| compound | system | method | remark | EA [eV] |
|---|---|---|---|---|
| Mo<sub>3</sub>Se<sub>5</sub>S | two-dimensional crystal, biaxially strained in plane by +1.5% | HSE | doubtful | 4.22 |
| Cr<sub>2</sub>IBr<sub>5</sub> | two-dimensional crystal, biaxially strained in plane by -1% | r²SCAN+rVV10 | doubtful | 4.62 |
| SnCdO<sub>2</sub> | two-dimensional crystal | GGA-PBE | doubtful | 3.50 |
| arsenic telluride | two-dimensional crystal | r²SCAN+D3(BJ) | - | 4.07 |
| tungsten disulfide | two-dimensional crystal | LDA | - | 3.95 |
| germanium selenide | two-dimensional crystal, biaxially strained in plane by -2% | GGA-PBEsol | - | 3.37 |
| Sb<sub>2</sub>SeTe<sub>2</sub> | two-dimensional crystal | LDA | doubtful | 4.30 |
| hafnium nitride bromide | two-dimensional crystal, biaxially strained in plane by +2% | GGA-PBEsol | - | 4.39 |
| W2S3Se | sheet, -1% uniaxial strain in its plane, at right angles to a shortest lattice vector | r²SCAN | doubtful | 3.45 |
| GeSc<sub>2</sub>Te<sub>4</sub> | two-dimensional crystal | GGA-PBEsol | - | 4.56 |
| arsenic triselenide | two-dimensional crystal, +1.6% uniaxial strain along the shortest lattice vector | HSE06@PBE | - | 3.43 |
| BiSbTe3 | sheet, +0.5% biaxial strain in its plane | HSE06@PBE | doubtful | 4.20 |